Calculations on magnesium diffusing along a symmetric Σ3 (112)[11̄0] tilt boundary in FCC aluminum with DFT (r2SCAN) (remark: this method missed its lab check; may depend on the cell's width) yield a migration barrier of the Mg interstitial or interstitialcy (along [1-10]) of 0.81 eV.
With optB88-vdW on rev-vdW-DF2 geometries, we obtain for an ordered monolayer of the phosphonic acid C11H26NO3P (R-PO(OH)2 → RPO3H* + H*, R = 11-aminoundecyl, H* on a surface anion) on bare anatase TiO2(101) (2.58 molecules per nm², 1 per cell) (remark: this kind of calculation missed its lab check; such changes were mostly too negative) a change in work function on coating (the step in the vacuum level, with no band bending) of -1.66 eV.